[TM] Mg2CdZn2Te5 (space group I-4m2), (100) surface, 6.7 Å film: ionization potential = 5.34 eV
[r2SCAN] monoclinic niobium sesquioxide (space group C2/c, No. 15): a-axis lattice constant = 9.343 angstrom, lattice parameter b = 5.236 angstrom, c lattice constant = 5.179 angstrom, angle between the a and c axes of the conventional cell = 116.9 °